First-principles data

At the PET-MAD-S 1.6 (machine-learned potential) level, tetragonal CuHg2GaS4 (I-42m, #121) shows a formation enthalpy of -0.47 eV per atom.
According to r2SCAN+D3(BJ), monoclinic C4H5ClN2O4 (P21/c, #14) (at a pressure of 3 GPa) has a calculated lowest direct band-gap energy E_dir of 3.543 eV.
At the DFT (PBEsol) level, RuIn2 (Fddd) shows a formation enthalpy of 0.01 eV per atom.
According to TM, hexagonal Mg3RuPd2Sn3 (P-62m, #189) (remark: doubtful: it includes the strain energy of another functional's geometry) has a formation enthalpy of -0.47 eV per atom.
At the DFT (r2SCAN) level, hexagonal Cs6AgAuS2 (P-6m2, #187) shows a calculated lowest direct band-gap energy E_dir of 2.016 eV.
At the DFT (r2SCAN) level, orthorhombic Ti3CrCN (Amm2, #38) (all spins aligned parallel) shows a calculated bandgap energy of 0.00 eV.
At the DFT (PBEsol) level, HfN (P63/mmc) (started as NiAs type) shows a polycrystalline transverse sound velocity of 3.241 km s⁻¹ and a θD from the mean sound velocity of 471.4 K. When HfN (NaCl type, Fm-3m) is measured, the Debye temperature is 291 K (298 K, diffraction, X-ray Debye-Waller factors).
At the DFT (r2SCAN) level, cubic Mn2Co21B6 (Fm-3m, #225) (-0.75% equibiaxial strain in (001)) (remark: doubtful) shows an E_strain of -1.605 meV per atom and a mean in-plane stress σ∥ (positive = tensile) of -2.163 GPa.